DFT results

Ag2Ga2STe3 (C2) by DFT (r2SCAN) → K_0 50 GPa
CrIr5 (P4/mmm, No. 123) by DFT (PBEsol) → K_0 369 GPa
ordered Hf0.5Ti0.5Te2 (P2/m, No. 10) by rVV10 → K_0 32 GPa
FeCo7Ni2 (P3m1) by MACE-MPA-0 (machine-learned potential) → K_0 189 GPa